[r2SCAN on HSE06 geometries] gallium(III) nitride, tungsten-on-gallium substitution, charge +1, spin 1, about C3v symmetry, nucleus: Ga with 4 N at 1.94 to 1.98 Å, 3.28 Å from the atom with the most spin, mean of 3 alike (remark: the isotropic part lacks core polarization; in a test radical the isotropic part was over 25% off the all-electron value): Fermi contact term for ⁶⁹Ga = 50.7 MHz, b(⁶⁹Ga) (axial hf term, A∥ = a + 2b) = 2.44 MHz
[PBEsol on HSE06 geometries] beta-gallium(III) oxide, molybdenum-on-gallium substitution, charge +1, spin 1, on the Ga site with 6 O at a mean 2.00 Å, about C1 symmetry, nucleus: Ga with 4 O at 1.82 to 1.87 Å, 3.36 Å from the atom with the most spin (remark: the isotropic part lacks core polarization): Fermi contact term for ⁶⁹Ga = 45.5 MHz, b(⁶⁹Ga) (axial hf term, A∥ = a + 2b) = 1.94 MHz